When AlSb/In0.6875Ga0.3125As0.8125Sb0.1875 on GaSb(001) is calculated with HSE06 + spin-orbit coupling, the CBM of In0.6875Ga0.3125As0.8125Sb0.1875 relative to AlSb is -1.299 eV, the VBM of AlSb relative to In0.6875Ga0.3125As0.8125Sb0.1875 is -0.020 eV, the calculated band gap of AlSb is 1.456 eV and the calculated band gap of In0.6875Ga0.3125As0.8125Sb0.1875 is 0.137 eV. We ran HSE06 + spin-orbit coupling on a Zn0.4375Cd0.375Mg0.1875Se/InP heterostructure, pseudomorphic on InP(110) (remark: this method failed a lab check: barrier for electrons) and found that its CBM of InP relative to Zn0.4375Cd0.375Mg0.1875Se is -0.097 eV. We ran HSE06 + spin-orbit coupling on Zn0.9375Cd0.0625Se/ZnSe0.8125Te0.1875 on GaAs(001) and found that its CBM of ZnSe0.8125Te0.1875 relative to Zn0.9375Cd0.0625Se is 0.123 eV, its VBM of Zn0.9375Cd0.0625Se relative to ZnSe0.8125Te0.1875 is -0.347 eV, its calculated band gap of Zn0.9375Cd0.0625Se is 2.230 eV and its calculated band gap of ZnSe0.8125Te0.1875 is 2.006 eV. When an In0.625Ga0.375As0.9375Sb0.0625/AlP0.375Sb0.625 heterostructure, pseudomorphic on InP(110) is calculated with HSE06 + spin-orbit coupling, the CBM of AlP0.375Sb0.625 relative to In0.625Ga0.375As0.9375Sb0.0625 is 0.750 eV, the VBM of In0.625Ga0.375As0.9375Sb0.0625 relative to AlP0.375Sb0.625 is 0.162 eV, the calculated band gap of In0.625Ga0.375As0.9375Sb0.0625 is 0.463 eV and the calculated band gap of AlP0.375Sb0.625 is 1.375 eV. When a Hg0.5625Cd0.4375Se/MgSe0.6875Te0.3125 heterostructure, pseudomorphic on CdSe(001) is calculated with HSE06 + spin-orbit coupling, the CBM of MgSe0.6875Te0.3125 relative to Hg0.5625Cd0.4375Se is 1.992 eV, the VBM of Hg0.5625Cd0.4375Se relative to MgSe0.6875Te0.3125 is 0.449 eV, the calculated band gap of Hg0.5625Cd0.4375Se is 0.403 eV and the calculated band gap of MgSe0.6875Te0.3125 is 2.843 eV. When a β-Al1.25Ga0.75O3/β-Al0.5Ga1.5O3 heterostructure, pseudomorphic on β-Al1.25Ga0.75O3(001) is calculated with a dielectric-dependent hybrid + spin-orbit coupling, the CBM of β-Al0.5Ga1.5O3 relative to β-Al1.25Ga0.75O3 is -0.817 eV, the calculated band gap of β-Al1.25Ga0.75O3 is 6.701 eV and the calculated band gap of β-Al0.5Ga1.5O3 is 5.703 eV. When β-Al0.25Ga1.75O3/β-AlIn0.5Ga0.5O3 on β-Ga2O3(001) is calculated with a dielectric-dependent hybrid + spin-orbit coupling, the CBM of β-AlIn0.5Ga0.5O3 relative to β-Al0.25Ga1.75O3 is -0.025 eV, the calculated band gap of β-Al0.25Ga1.75O3 is 5.231 eV and the calculated band gap of β-AlIn0.5Ga0.5O3 is 5.142 eV. When an In0.3125Al0.6875N/Al0.375Ga0.625N heterostructure, pseudomorphic on GaN(0001) is calculated with HSE06 + spin-orbit coupling, the CBM of Al0.375Ga0.625N relative to In0.3125Al0.6875N is 0.627 eV, the calculated band gap of In0.3125Al0.6875N is 2.908 eV and the calculated band gap of Al0.375Ga0.625N is 3.881 eV. We ran a dielectric-dependent hybrid + spin-orbit coupling on a Ba0.5Sr0.5ZrO3/Ba0.5Sr0.5HfO3 heterostructure, pseudomorphic on BaSnO3(001) (remark: this method failed a lab check: barrier for electrons) and found that its CBM of Ba0.5Sr0.5HfO3 relative to Ba0.5Sr0.5ZrO3 is 0.481 eV. We ran HSE06 + spin-orbit coupling on a ZnS0.1875Se0.75Te0.0625/Zn0.375Cd0.625S0.9375Se0.0625 heterostructure, pseudomorphic on GaAs(001) and found that its CBM of Zn0.375Cd0.625S0.9375Se0.0625 relative to ZnS0.1875Se0.75Te0.0625 is -0.538 eV, its VBM of ZnS0.1875Se0.75Te0.0625 relative to Zn0.375Cd0.625S0.9375Se0.0625 is 0.626 eV, its calculated band gap of ZnS0.1875Se0.75Te0.0625 is 2.263 eV and its calculated band gap of Zn0.375Cd0.625S0.9375Se0.0625 is 2.351 eV. When a CdS0.8125Se0.1875/Cd0.5Mg0.5S0.9375Te0.0625 heterostructure, pseudomorphic on CdS(001) is calculated with HSE06 + spin-orbit coupling, the CBM of Cd0.5Mg0.5S0.9375Te0.0625 relative to CdS0.8125Se0.1875 is 0.613 eV, the VBM of CdS0.8125Se0.1875 relative to Cd0.5Mg0.5S0.9375Te0.0625 is 0.105 eV, the calculated band gap of CdS0.8125Se0.1875 is 1.898 eV and the calculated band gap of Cd0.5Mg0.5S0.9375Te0.0625 is 2.616 eV. When a Sr0.5Pb0.5Zr0.25Ti0.75O3/PbZrO3 heterostructure, pseudomorphic on SrSnO3(001) is calculated with a dielectric-dependent hybrid + spin-orbit coupling (remark: this method failed a lab check: barrier for electrons), the CBM of PbZrO3 relative to Sr0.5Pb0.5Zr0.25Ti0.75O3 is 0.636 eV.